HSE06 run on wurtzite GaN (P63mc), Li on Ga's site next to interstitial H, charge 0, spin 1/2, about Cs symmetry finished: total gallium spin population = -0.02 electrons, total hydrogen spin population = 0.00 electrons, total lithium spin population = 0.03 electrons, total nitrogen spin population = 0.98 electrons